Formula; Symmetry; Functional; Bulk modulus B0 [GPa]
Ga5P3Sb2; I-4m2; r2SCAN; 70
Rh6CuNiAl4; I4/mmm; MACE-MPA-0 (machine-learned potential); 194
RbBaBi; P63/mmc; MACE-MPA-0 (machine-learned potential); 21
Cr4In; I4/m; MACE-MPA-0 (machine-learned potential); 132
ordered AlAs0.75Sb0.25; R3m; MACE-MPA-0 (machine-learned potential); 72
NbRhNi2; P4/mmm; SevenNet-l3i5 (machine-learned potential); 229
BaAg4La; F-43m; PET-OMat-S (machine-learned potential); 45
Ru3Mo3Al2; R32; HSE06; 254
PdInSb; P3m1; PBEsol; 73
TaPt; P4/nmm; PBEsol; 254
LiTaRuSi; F-43m; PET-MAD-S 1.6+D3(BJ) (machine-learned potential); 194
Fe2Pd2Al; R-3m; EAM (force field); 136
CuAg; Pmmn; EAM (force field); 111
Rh2Ni4AlGe5; I4/mmm; PBEsol; 174
FrNa2AsO4; I-42m; PET-MAD-S 1.6 (machine-learned potential); 42
LuBiO4; P2/c; PET-OMat-S+D3(BJ) (machine-learned potential); 132
Co4HfNbSi4; Cmmm; MACE-MPA-0 (machine-learned potential); 206
CsIrS2; R-3m; PBEsol; 78
CaPtZn2; P4/mmm; MACE-MPA-0 (machine-learned potential); 71
MnRu2Bi; Fm-3m; SevenNet-0 (machine-learned potential); 185
KTlS2; P-6m2; PET-OMat-S (machine-learned potential); 17
LaSi2TaO8; I-4m2; PET-OMAD-S (machine-learned potential); 192
ZrNiAs; P63/mmc; HSE06; 167
TiNbRu4Al2; P4/mmm; PET-OMAD-S (machine-learned potential); 215